Formula; System; Functional; Remark; Result
amorphous InZnO_x (In/Zn = 2/1); "O atom (bonded to 3 In; 2.65 Å from the defect) at an O vacancy holding two H (charge +2; as one H on metal and a hydroxyl; the missing O was bonded to 3 In and 1 Zn; nearest metals In at 2.1 Å, In at 2.1 Å, In at 2.6 Å, Zn at 2.9 Å and In at 3.2 Å)"; DFT (r2SCAN); "such values missed their lab check; a learned potential made the glass"; "¹⁷O quadrupolar coupling constant C_Q 5.28 MHz; η_Q 0.54"
Te on Si's site near the interface of pseudomorphic Si0.75Ge0.25 on Si(001); 2.1 Å into the Si0.75Ge0.25 from interface 1, at a site bonded to 4 Si; hybrid DFT (HSE06); "one site in one model; includes a wider rearrangement of the stack; this method missed its lab check"; "Fermi level position above the Si0.75Ge0.25 VBM where the stable charge state changes between +2 and +1 0.51 eV; thermodynamic transition level (+2/+1), energy below the conduction band edge of Si0.75Ge0.25 0.40 eV; (+2/+1) charge transition level above the Si VBM 0.77 eV; thermodynamic transition level (+2/+1), energy below the conduction band minimum of Si 0.36 eV; Fermi level position above the Si0.75Ge0.25 VBM where the stable charge state changes between +1 and 0 0.74 eV; thermodynamic transition level (+1/0), energy below the conduction band edge of Si0.75Ge0.25 0.17 eV"